{"compound": "WReSe3Te", "system": "sheet", "method": "r2SCAN meta-GGA", "remark": "doubtful", "E_vac − E_F [eV]": 4.51}
{"compound": "epsilon-Cu3Sn", "space_group": "Pmmn", "system": "uniaxial strain ε = -3% along [001]", "method": "PET-OMAD-S (machine-learned potential)", "ΔE vs. the undeformed cell [meV atom⁻¹]": 3.255, "uniaxial tensile stress (negative in compression) [GPa]": -2.583}
{"compound": "Mg2LaTaO6", "space_group": "R-3", "method": "PW91", "atomic volume [Å3/atom]": 13.2}
{"compound": "SiNb2N3", "space_group": "P-3m1", "system": "-1.2% biaxial strain in the (0001) plane", "method": "LAK", "calculated E_gap [eV]": 0.00}
{"compound": "ordered In0.5Ga0.5N", "space_group": "Cm", "system": "uniaxial strain ε = -1.5% along [001]", "method": "r2SCAN+D3(BJ)", "CBM effective mass [m_0]": 0.10}
{"compound": "Ni3Ag4", "space_group": "I4/mmm", "system": "in the Ni3Cu4 lattice", "method": "SCAN", "density of states within about 0.2 eV of the Fermi energy [states/eV per atom]": 0.636, "degree of spin polarisation around E_F [%]": -44.44, "maximum site-projected spin moment [Bohr magnetons]": 0.483}
{"compound": "Ti3Nb3Al2C4", "space_group": "P-3m1", "system": "+2% biaxial strain in the (0001) plane", "method": "r2SCAN meta-GGA", "density of states within about 0.4 eV of the Fermi energy [states/eV per atom]": 0.317, "ΔE vs. the undeformed cell [meV atom⁻¹]": 12.83, "average in-plane stress (tensile positive) [GPa]": 7.846}
{"compound": "3C-SiC", "space_group": "F-43m", "system": "(111) biaxial strain, ε = +1.5%", "expt.": "unstrained SiC (cubic, F-43m): band gap = 2.39 eV (300 K)", "method": "GW (G0W0 from PBE)", "calculated E_gap [eV]": 2.13}
{"compound": "Li2NbSe2", "space_group": "P-4m2", "method": "BLYP", "atomic volume [Å3/atom]": 22.0}
{"compound": "fluorite-type CoSi2", "method": "PW91", "density of states within about 0.2 eV of the Fermi energy [states/eV per atom]": 0.357, "avg. Fermi velocity v_F [10⁵ m/s]": 7.300}
{"compound": "anti-CdI2-type Ti2O", "system": "(0001) biaxial strain, ε = -1.5%", "method": "GFN1-xTB (tight binding)", "lowest zone-center optical phonon frequency (negative if imaginary) [cm^-1]": 154.6}
{"compound": "WSSe", "space_group": "P-6m2", "system": "under an applied pressure of 1.5 GPa", "method": "optB88-vdW", "atomic volume [Å3/atom]": 19.3}